O in an interstitial position (O_{i}) in molybdenum mononitride (Pnma) (lowest-energy site, O kicks out N and occupies its site, O coordinated by 6 Mo and 4 N, host N displaced off-lattice, O referenced to gas-phase O2) was studied in r2SCAN+rVV10 on rescaled r2SCAN geometries (remark: not checked against measurements; the defect's cell may have distorted, which slightly raises its energy; the lowest interstitial has a host atom off its site, which may take a high barrier to reach; in the undisturbed crystal it would dissolve less, bind to vacancies much more strongly and perhaps move faster), where its solution energy E_sol excluding zero-point energy equals 0.84 eV and its energy of dissolution (r2SCAN ZPVE included) equals 0.85 eV.
gaseous Mo(CO)(PH3) (name: carbonyl(phosphine)molybdenum) was studied in binary-encounter-Bethe (BEB) theory on G0W0 levels//ωB97X-D3(BJ) (remark: not checked against measurements; a ground state's spin is unsure), where its Maxwellian-averaged ionization rate coefficient at an electron temperature of 2 eV equals 2.6e-15 m³/s, its Maxwellian-averaged ionization rate coefficient at an electron temperature of 3 eV equals 1.1e-14 m³/s, its Maxwellian-averaged ionization rate coefficient at an electron temperature of 5 eV equals 4.5e-14 m³/s and its Maxwellian-averaged ionization rate coefficient at an electron temperature of 10 eV equals 1.6e-13 m³/s.
Within r2SCAN on HSE06 geometries, a substitutional S impurity at the O site (SO) in wurtzite zinc monoxide (charge +1, spin 1/2, about C1 symmetry, nucleus: S with 4 Zn at 2.26 to 2.28 Å, part of the defect and with the most spin) (remark: this charge is never the stable one; not fully relaxed; probably depends on the cell's size; sensitive to the k-mesh) is found to have an e²Qq/h of ³³S of -5.80 MHz and a net unpaired spin inside the atomic Voronoi polyhedron of 0.102 electrons.
A gain peak (mostly the antisymmetric deformation of CH3 bonded to Si; the lower in wavenumber of 2 such) in the infrared difference spectrum (after less before, reacting groups only, field normal to the surface, 20 cm-1 line width) of the step SiMe3(NMe2) → SiMe3* + NMe2* on bare (010) facet of β-phase Ga2O3 (supercell cross-section 1.4 nm²) was studied in r2SCAN+rVV10 (remark: not checked against measurements; the product may have lower forms), where its IR intensity gained per cell (single-line equivalent at equal height) equals 2.1 km/mol.
F on O's site next to Sc on Hf's site in monoclinic HfO2 (P21/c) (charge +1, spin 1/2, on the O site with 3 Hf at a mean 2.08 Å, about C1 symmetry, nucleus: O with 3 Hf at 2.04 to 2.15 Å, 2.71 Å from the atom with the most spin) was studied in HSE06, where its isotropic hyperfine parameter a for ¹⁷O equals -8.30 MHz, its ¹⁷O anisotropic HFCC A_aniso (A∥ = A_iso + 2A_aniso) equals -9.10 MHz, its ¹⁷O NQCC equals 0.84 MHz, its EFG asymmetry parameter η equals 0.74, its net unpaired spin inside the atomic Voronoi polyhedron equals 0.052 electrons and its integrated s spin density inside the atomic PAW sphere equals 0.001 electrons.
Within r2SCAN+rVV10, the ligand transfer F* + SiCl4 → Cl* + SiFCl3, which hands Cl to a top In atom (originally bonded to 6 F; already with 2 Cl in place of as many F) on InF3(01-12) (1.17 nm^2 surface supercell) (remark: not checked against measurements; other bonds change too) is found to have an energy of reaction between the separated reactants and the separated products of -0.16 eV, a final-state energy before desorption, relative to the separated reactants of -0.95 eV and a desorption energy of the gaseous reaction product of 0.79 eV.
Within HISS, a Si dangling bond (backed by two Si and one Ge) with N in place of the Si near the interface of SiO2 on Si0.75Ge0.25(110) strained to Si (depth in Si0.75Ge0.25 = 0.9 Å, relative to interface 2) (remark: one site in one model; not checked against measurements) is found to have a passivation reaction energy (negative if exothermic) exchanging atoms with N2 molecules and Si (Fermi level at mid-gap of Si0.75Ge0.25) of -1.49 eV.
Within RPBE//r2SCAN+rVV10, the ligand transfer F* + BF2Cl → Cl* + BF3, which hands Cl to a top Hf atom (originally bonded to 6 F) on HfF4(100) (1.52 nm^2 surface supercell) (remark: not checked against measurements) is found to have an energy of the most strongly bound state found relative to the separated reactants of 0.36 eV and a reaction energy from the most stable bound state found to the separated products of -0.56 eV.
Within r2SCAN, ZnO (P63mc) with P on 2.78% of the Zn sites (1.2×10²¹ cm⁻³) (periodic array of neutral dopants, at the undoped r2SCAN lattice, second-lowest competing form, site symmetry 3m) (remark: not checked against measurements) is found to have an energy relative to the preferred form with site symmetry m of 1.07 eV, a mean bond distance between the phosphorus atom and its first neighbours of 1.807 Å, a distance from P to its closest neighboring atom of 1.655 Å, a maximum nearest-neighbour distance of P of 1.858 Å and a P offset from the regular lattice position of 0.30 Å.
Within r2SCAN, Mn substituting Co at the Σ3 (112)[1-10] symmetric tilt GB in Fm3̄m fluorite CoSi2 (areal solute density 1/1.04 nm⁻²) (remark: not checked against measurements; the fracture surfaces are metastable; the host has moments that may be an artifact) is found to have a Rice-Wang embrittlement energy per solute atom, signed negative for embrittlers and positive for cohesion enhancers, solute at its lowest-energy site on either fracture surface of -1.06 eV, a W_sep(segregated) − W_sep(clean), solute at the lowest-energy site on either fracture surface of -0.16 J m-2 and a free-surface segregation energy ΔE_seg^FS in CoSi2, relative to the solute on a substitutional bulk site, for the most stable site on either fracture surface (negative = segregation favored) of -1.78 eV.
The etch step (*CH2)SiF(CH3)2 + HF(g) + NH3(g) → *CH3 + NH3(g) + SiF2(CH3)2(g) (HF breaking the last Si-C back bond, with NH3 as the proton's relay) on α-cristobalite SiO2(101) at a single-silanol coverage of 4.9 groups/nm² (supercell cross-section 1.63 nm²) was studied in HSE06-D3(BJ)//r2SCAN+rVV10, where its theoretical band gap of the thin slab before the reaction step, including surface states equals 7.31 eV, its highest occupied orbital energy of the initial slab on the absolute vacuum scale equals -8.32 eV, its vacuum-aligned LUMO level of the starting slab equals -1.01 eV, its theoretical electronic band gap of the thin slab model at the end of the step, including surface states, with any evolved gas removed equals 7.57 eV, its highest occupied energy level of the slab relative to vacuum after the reaction step and removal of any gaseous product equals -8.84 eV and its lowest unoccupied energy level of the slab relative to vacuum after the reaction step and removal of any gaseous product equals -1.27 eV.
perovskite-phase BaTiO3 with Na occupying 2 of the Ba sites and Nb occupying 2 of the Ti sites in 8 formula units (one special quasirandom structure, stress-free) was studied in LDA (remark: not checked against measurements), where its E_form from 0.75 perovskite-type BaTiO3 and 0.25 perovskite-type NaNbO3 equals 72.9 meV per formula unit.
the reaction Rh(C2H4)2(acac)* → Rh(C2H4)2* + acac* on Rh(211) precovered with 11.2 B per nm² (1.78 nm² cell, acac: acetylacetonate) was studied in harmonic transition-state theory on optB88-vdW//rev-vdW-DF2 (remark: the same calculation in rev-vdW-DF2 missed its lab check on clean surfaces' barriers; may be too fast, as any rise to the separated fragments isn't counted), where its log₁₀ of the forward rate constant kf (s⁻¹) at 200 °C equals 8.9, its log₁₀ of the forward rate constant kf (s⁻¹) at 300 °C equals 9.6 and its log₁₀ of the forward rate constant kf (s⁻¹) at 400 °C equals 10.2.
Within DD-PBE0 on HSE06 geometries, Mn on Si's site in zinc-blende SiGe (F-43m) (an ordered alloy, charge 0, spin 3/2, about C3v symmetry, nucleus: Ge with 4 Si at 2.40 to 2.41 Å, 6.05 Å from the atom with the most spin, mean of 6 alike) (remark: may be spin-contaminated; sensitive to the k-mesh; the isotropic part lacks core polarization) is found to have a ⁷³Ge isotropic HF parameter a of 0.35 MHz and an anisotropic ⁷³Ge hyperfine coupling constant b (A∥ = a + 2b) of 0.40 MHz.
the surface reaction IrCl(CO)3(ads) → IrCl(CO)2(ads) + CO(ads) on Al/Ir-terminated IrAl(110) with preadsorbed Ir at a coverage of 15.6 nm⁻² (cell cross-section 1.02 nm^2) was studied in optB88-vdW//rev-vdW-DF2 (remark: the same calculation in rev-vdW-DF2 missed its lab check on clean surfaces' barriers; it may split as it lands; the barrier may be far too high, as the path may not begin at the reactant's lowest pose), where its reaction barrier measured from the adsorbed reactant equals 0.51 eV.
gaseous TeMe(OtBu) (name: (tert-butoxo)(methyl)tellurium) was studied in PBE0-D3(BJ)//ωB97X-D3(BJ) (remark: not checked against measurements), where its ionisation energy (vertical) equals 7.68 eV, its adiabatic ionization potential equals 7.36 eV, its adiabatic electron affinity EA_ad equals 0.60 eV and its vertical detachment energy (VDE) of the anion equals 1.67 eV.